DFT results

In₂N₃Sc (space group Cmc2₁) | DFT (r2SCAN) | formation enthalpy -0.69 eV atom⁻¹